Calculated properties

According to SevenNet-l3i5+D3(BJ) (machine-learned potential), Ge1 In2 O7 Si1 [No. 8] has a formation energy of -2.00 eV per atom.
At the PBE+D3(BJ) level, Al1 B5 N3 P3 [No. 38] (remark: doubtful) shows a mean electron effective mass of 0.20 electron masses.
According to DFT-PBE, cubic vanadium(IV) carbide has an elastic constant C44 of 186.9 GPa, a Poisson's ratio (Hill average) of 0.222, a longitudinal speed of sound in a polycrystal of 10.09 km/s, a transverse speed of sound in a polycrystal of 6.028 km/s and an elastic Debye temperature of 954.3 K. In experiments on it, the Poisson's ratio is 0.22 (cubic).
At the SevenNet-0 (machine-learned potential) level, As4 In5 P1 [No. 82] (biaxially strained by +2% in the (001) plane) (remark: without LO-TO splitting) shows a highest zone-center phonon frequency of 276 cm⁻¹.
According to HSE06@PBE, O4 Si1 Sn1 [No. 3] has a computed band gap of 4.01 eV.
At the TPSS level, Al1 Fe1 La2 O6 [No. 123] (3 GPa) (remark: doubtful) shows a net magnetic moment of 0.23 μB per atom.
According to mBJ, Ga2 In1 Sb3 [No. 44] has a computed smallest direct gap of 0.511 eV.
At the DFT-PBEsol level, Al1 B3 P4 [No. 115] shows a volume of 13.5 Å³ per atom.
At the DFT-PBE level, Ge2 O6 Sn1 [No. 21] (5 GPa) shows a longest distance from Sn to its first shell of neighbours of 1.934 Å and a change in volume of -7.245 %.
According to DFT-r2SCAN, Zr5C2N3 [R-3m] (+3% biaxial strain in the (0001) plane) has a computed band gap of 0.00 eV.
According to PET-MAD-S 1.6 (machine-learned potential), InGaAs2 [P3m1] (on the lattice of InGaP2) has a lowest optical phonon at the zone centre (negative if imaginary) of 40.57 cm⁻¹.
At the SevenNet-0 (machine-learned potential) level, RbNi2As2 [I4/mmm] (remark: doubtful: it relaxed to a cell whose proportions differ from the given one's by over 8%) shows a bulk modulus of 44 GPa.
At the MACE-MPA-0 (machine-learned potential) level, O1 S1 Ta1 [No. 31] shows a volume of 15.7 Å³ per atom.
According to DFT-PBEsol, Sc3In3AlN7 [Cm] (+3% biaxial strain in the (001) plane) has a mean electron effective mass of 0.19 electron masses.
At the rVV10 level, WMo3O12 [Pm] (+2.4% biaxial strain in the (001) plane) (remark: without LO-TO splitting) shows a highest zone-center phonon frequency of 1002 cm⁻¹.
According to DFT-r2SCAN, Li2FeO3 [Cmc21] (+1% biaxial strain in the (100) plane) has a largest spin moment on one atom of 3.065 μB.
According to DFT-PBEsol, TiSi3O8 [Immm] has a hole mass (harmonic mean over directions) of 1.430 m_e.
At the PBE+U level, Co1 O6 Sr2 Te1 [No. 14] shows a net magnetic moment of 0.00 μB per atom.
At the revPBE+D3(BJ) level, CdI2-type magnesium diiodide [No. 164] (biaxially strained by +1% in the (0001) plane) shows a computed band gap of 3.54 eV.
According to DFT-PBE, Hf2 N2 S1 [No. 71] has an energy relative to the P63/mmc structure of 51.43 meV/atom.
At the MACE-MPA-0 (machine-learned potential) level, MnS₂ (manganese disulphide) [No. 227] (under uniaxial strain of -0.75% in the [111] direction) shows an energy relative to the unstrained cell of 0.246 meV/atom and a uniaxial stress, positive in tension of -0.563 GPa.
According to DFT-PBE, NbWSe5 [Pmn21] (at 2.5 GPa) has a volume of 29.5 Å³ per atom.
At the DFT-PBEsol level, an ultrathin sheet of Br2 Co1 Cr1 S2 shows a lattice constant a of 3.411 Å, a lattice constant b of 4.510 Å, a mean distance to the nearest neighbour of 2.320 Å and a height between the outermost atoms of 5.491 Å.
At the DFT (LDA) level, Mn1 Zn3 [No. 221] (remark: not the ground state) shows a net magnetic moment of 0.61 μB per atom.
At the r2SCAN+D3(BJ) level, Li₃P (trilithium phosphide) [No. 225] shows a Poisson's ratio (Hill average) of 0.155, a longitudinal speed of sound in a polycrystal of 7.994 km/s, a transverse speed of sound in a polycrystal of 5.106 km/s and an elastic Debye temperature of 716.4 K.
At the DFT-PBEsol level, Ba3 O9 Pb2 Zr1 [No. 164] (with the lattice vectors of Ba₃ZrTi₂O₉) shows a computed band gap of 2.19 eV.
According to revPBE, α-cristobalite silicon(IV) oxide [No. 92] has a computed band gap of 6.24 eV. When SiO2 (quartz, P3121) is measured, the band gap is 9.0 eV (approximate).
According to SevenNet-0 (machine-learned potential), Cd2 Co1 Mg1 O4 [No. 156] (remark: not the ground state) has a bulk modulus of 97 GPa.
According to DFT-r2SCAN, LiZnPS₄ (lithium zinc thiophosphate) [No. 82] (2 GPa) has a lowest optical phonon at the zone centre (negative if imaginary) of 89.04 cm⁻¹, a mean electronic relative permittivity of 4.694, a long-wavelength refractive index (mean over directions) of 2.167 and a birefringence (extraordinary less ordinary index) of 0.004.
At the optB86b-vdW level, an ultrathin sheet of Mo1 S4 Ta1 (in-plane ε_xx = ε_yy = +0.8%) shows a work function of 6.11 eV.
According to SevenNet-l3i5 (machine-learned potential), PbGeSiO6 [P2] (remark: without LO-TO splitting) has a highest zone-center phonon frequency of 1049 cm⁻¹.
At the PBE+D3(BJ) level, strontiofluorite (strontium difluoride) (biaxially strained by +0.5% in the (001) plane) shows an energy relative to the unstrained cell of 0.198 meV/atom and a mean in-plane stress, positive in tension of 0.652 GPa.